Computed values

According to r2SCAN meta-GGA, the (110) surface of NbPdSi in Pnma (4.9 Å film) has a density of states within about 0.2 eV of the Fermi level of 0.640 states/eV per atom.

At the DFT (PBEsol) level, the (10-10) surface of Nb2Cu3Al in P63/mmc (4.3 Å film) (remark: doubtful) shows a density of states within about 0.2 eV of the Fermi level of 0.763 states/eV per atom.

At the HSE06 hybrid DFT level, the (11-20) face of hexagonal AgNi2Co3 in P-6m2 (5.1 Å film) (remark: doubtful: the cells may be in different spin or electronic states, so their differences needn't come from the stated change) shows a density of states within about 0.2 eV of the Fermi level of 0.151 states/eV per atom, a spin polarisation near the Fermi level of 27.66 % and a largest spin moment on one atom of 2.164 μB.

At the HSE12s level, the (11-20) surface of Zr2W2C3 in R-3m (4.7 Å film) shows a density of states within about 0.2 eV of the Fermi level of 0.319 states/eV per atom.

According to DFT (PBEsol), the (101) face of tetragonal Nb2Si in I4/mcm (9.8 Å film) has a density of states within about 0.2 eV of the Fermi level of 0.866 states/eV per atom.

According to DFT (PBEsol), the (110) face of tetragonal Sc3Y2 in I4/mmm (4.8 Å film) has a density of states within about 0.2 eV of the Fermi level of 3.038 states/eV per atom.

At the r2SCAN+rVV10 level, orthorhombic FeSc3C4 in Immm shows a density of states within about 0.2 eV of the Fermi level of 0.317 states/eV per atom, a spin polarisation near the Fermi level of -23.80 % and a largest spin moment on one atom of 1.883 μB.

At the r2SCAN meta-GGA level, the (11-20) face of hexagonal AlCrTiC in P-6m2 (7.3 Å film) (remark: doubtful) shows a density of states within about 0.2 eV of the Fermi level of 0.437 states/eV per atom, a spin polarisation near the Fermi level of 28.46 % and a largest spin moment on one atom of 2.518 μB.

According to r2SCAN meta-GGA, the (010) face of orthorhombic AgCo3Nb2 in Ama2 (8.3 Å film) has a density of states within about 0.2 eV of the Fermi level of 1.105 states/eV per atom.

According to HSE06 hybrid DFT, a (001) film of Pt5Ni4 (about 8 Å thick ({210} on the underlying cubic axes), with Cu for the outermost Ni) has a density of states within about 0.2 eV of the Fermi level of 0.517 states/eV per atom, a spin polarisation near the Fermi level of -26.58 % and a largest spin moment on one atom of 1.255 μB.

According to HSE12, the (100) face of orthorhombic CuAuLa2 in Pmn2_1 (9.3 Å film) (remark: doubtful) has a density of states within about 0.2 eV of the Fermi level of 0.738 states/eV per atom.

At the mTASK level, Zr2AuAg in I4/mmm shows a density of states within about 0.2 eV of the Fermi level of 0.917 states/eV per atom and a mean Fermi velocity of 5.517 10⁵ m/s.

At the DFT (PBEsol) level, the (110) face of tetragonal Pd2Ti3 in P4/mmm (8.0 Å film) shows a density of states within about 0.2 eV of the Fermi level of 1.340 states/eV per atom and a spin polarisation near the Fermi level of 0.30 %.

According to TASK, LiO3 in Imm2 has a density of states within about 0.2 eV of the Fermi level of 0.192 states/eV per atom and a mean Fermi velocity of 3.469 10⁵ m/s.

According to r2SCAN+D3(BJ), an atomically thin sheet of orthorhombic MoTaSe4 in Pmma (3 layers) has a density of states within about 0.2 eV of the Fermi level of 0.533 states/eV per atom.

At the vdW-DF2 level, a (001)-cut slab of Ga6Ir4Y (about 9 Å thick (on the ordered crystal's own axes)) shows a density of states within about 0.2 eV of the Fermi level of 0.539 states/eV per atom.